Simulation summary

Calculations on a La atom occupying a Sr lattice site (La_{Sr}) in SrYZn2Ga2 [C2/m, monoclinic] (1 in 4) with PBEsol yield a substitutional energy of -0.21 eV.

With r2SCAN, we obtain for a (101) slab of La2Sb [P4/nmm, tetragonal] (8.2 Å film) an E_vac − E_F of 2.34 eV.